Calculations on CaMg4S5 (space group C2/m) (at 600 K) with r²SCAN yield a cubic anharmonicity of the forces at classical thermal amplitudes as a percentage of the harmonic term of 25, a percent of heat-carrying phonon scattering due to four-phonon processes of 23 and a coherence contribution to lattice thermal conductivity in percent of 24.

With r²SCAN+rVV10 and r²SCAN, we obtain for Cd2GeSiAs4 (space group No. 82) (remark: signs depend on the cell's orientation) a piezoelectric strain coefficient d14 of 3.3 pC/N, a piezoelectric strain coefficient d15 of 0.4 pC/N, a piezoelectric strain coefficient d31 of -0.4 pC/N and a piezoelectric strain coefficient d36 of -2.3 pC/N.